Simulation summary

Q: What does DFT (PBE) give for the Ga_Ge defect in orthorhombic ordered PdGe0.5Si0.5 [Pmn2_1, #31] (25% Ga substitution)?
A: The density of states within about 0.4 eV of the Fermi level is 0.282 states/eV per atom.

Task: estimate the GFN1-xTB (tight binding) result for the Sb_Si defect (site 2 of 3) in rhombohedral CSi7 [R3, #146] (1/28 substitution).
Answer: density of states within about 0.4 eV of the Fermi level 0.250 states/eV per atom

Task: estimate the PW91 result for the Ta_Zr defect in trigonal MoZrS3Te [P3m1, #156] (1/4 substitution).
Answer: density of states within about 0.4 eV of the Fermi level 0.477 states/eV per atom

Q: What does DFT (r2SCAN) give for orthorhombic Nb6AsP5 [Imm2, #44]?
A: The density of states within about 0.4 eV of the Fermi level is 0.226 states/eV per atom.

Task: estimate the DFT (PBE) result for the Au_Cd defect in cubic Cd2Zr [Fd-3m, #227] (1/16 substitution) (remark: doubtful).
Answer: density of states within about 0.4 eV of the Fermi level 1.070 states/eV per atom

Q: What does SCAN give for orthorhombic CuAgAs2Te2 [Pmn2_1, #31]?
A: The density of states within about 0.4 eV of the Fermi level is 0.227 states/eV per atom.

Task: estimate the DFT (PBEsol) result for the V_Si⁰ defect in rhombohedral WSiC2 [R3m, #160] (simulation box of 28 atoms).
Answer: density of states within about 0.4 eV of the Fermi level 0.379 states/eV per atom

Q: What does DFT (r2SCAN) give for monoclinic ordered W0.625Mo0.375 [C2/m, #12]?
A: The density of states within about 0.4 eV of the Fermi level is 0.479 states/eV per atom.

Q: What does DFT (PBE) give for tetragonal MoGeSi [I4mm, #107]?
A: The density of states within about 0.4 eV of the Fermi level is 0.168 states/eV per atom.

Task: estimate the DFT (LDA) result for the Hf_Zr defect in orthorhombic ordered Zr0.5Ti0.5Si2 [F222, #22] (25% Hf substitution).
Answer: density of states within about 0.4 eV of the Fermi level 0.357 states/eV per atom

Task: estimate the DFT (r2SCAN) result for ZrScAg5Hg [Amm2].
Answer: density of states within about 0.4 eV of the Fermi level 0.645 states/eV per atom and energy of mixing from ZrScHg6 and ZrScAg6 in the P-6m2 structure -17.82 meV/atom

Q: What does DFT (PBEsol) give for Al substituting for Si (site 8 of 8) in Hf4ZrTi2IrSi8 [Pm] (1 in 16)?
A: The density of states within about 0.4 eV of the Fermi level is 0.423 states/eV per atom.